crystal & symmetry & case & theory & net magnetic moment [μB/atom] \\
\hline
Eu2SrPBi & P4/mmm & on the lattice of Ba2SrPBi & DFT-PBE & 2.79 \\
Fe2Co2N & P4/mmm & - & LAK & 1.82 \\
WVO4 & Cmmm & -1.2% uniaxial strain along [100] & DFT-PBE & 0.36 \\
HfVPtSe6 & P3m1 & +2% biaxial strain in the (11-20) plane & DFT (LDA) & 0.13 \\
W3VS4Se4 & P-6m2 & - & PBE+D3(BJ) & 0.06 \\
CrFeCo2P2 & P-62m & - & DFT-PBEsol & 0.56 \\
manganese telluride (MnTe2) & Pa-3 & on the lattice of RuTe2 & DFT-PBEsol & 0.89 \\
lithium copper fluoride (Li3CuF6) & Pna21 & - & DFT-HSE06 & 0.20 \\